crystal, symmetry, theory, mean electron mass [m_e]
orthorhombic HfSi3C4, Amm2, MVS, 0.40
Ba2HfO4, Pbam, HSE12, 0.55